DFT results

Formula  Space group  System  Method  Remark  Result
reaction Cu(hfac)2* → Cu(hfac)* + hfac* on Al/Cu-terminated θ-CuAl2(101)  -  hfac: hexafluoroacetylacetonate  optB88-vdW//rev-vdW-DF2  this method puts whole depositions too far uphill; a bond is so stretched that an adsorbate may be little more than its pieces; the surface itself rearranges  ΔE_r (each adsorbed species calculated separately) -1.48 eV
titanium (Ti)  P63/mmc  substitutional Ru on the Ti site at the maximum of the generalized stacking fault energy (GSFE) curve for 1/3[-12-10] slip on the (10-10) plane  RPBE on r2SCAN geometries  not checked against measurements; a lower structure may be missing  E_seg at the site nearest the fault plane, negative for binding -0.270 eV; E_seg at the most stable site near the fault, negative for binding -0.536 eV